Computed values

## Mn2FeSn (F-43m), neutral Fe vacancy, 32-atom cell
r²SCAN results
density of states within about 0.4 eV of the Fermi energy: 0.749 states/eV per atom
spin polarization near the Fermi level: -48.89 %
net spin magnetic moment per cell: 73.96 μB
max. atomic spin moment ms: 3.706 μB

## ZrTi5NbBi (Amm2)
r2SCAN+SOC results
density of states within about 0.4 eV of the Fermi energy: 1.118 states/eV per atom

## cubic CaPt4Ag (No. 216)
SCAN results
density of states within about 0.4 eV of the Fermi energy: 0.512 states/eV per atom

## tetragonal BaSr8Ca4 (No. 87)
HSE results
density of states within about 0.4 eV of the Fermi energy: 1.018 states/eV per atom

## monoclinic CoNi4Cu3 (No. 10), neutral vacant nickel site (next to 8 Cu and 4 Ni), 32-atom cell
EV93 results
density of states within about 0.4 eV of the Fermi energy: 1.121 states/eV per atom
spin polarization near the Fermi level: -56.08 %
net spin magnetic moment per cell: 13.19 μB
max. atomic spin moment ms: 1.785 μB

## orthorhombic TaTiNbMo5 (No. 42)
HSE results
density of states within about 0.4 eV of the Fermi energy: 0.619 states/eV per atom
ΔE_mix vs. I4/mmm TaNb2Mo5 and I4/mmm TaTi2Mo5: -11.40 meV per atom

## cubic CrPt6Cu (No. 225), neutral chromium antisite on the copper site, 32-atom cell
GGA-PBEsol results
density of states within about 0.4 eV of the Fermi energy: 1.076 states/eV per atom
spin polarization near the Fermi level: 34.76 %
max. atomic spin moment ms: 2.374 μB

## tetragonal ZrTi2TaGe2 (No. 99), neutral vacant tantalum site, 24-atom cell
r²SCAN results
density of states within about 0.4 eV of the Fermi energy: 0.748 states/eV per atom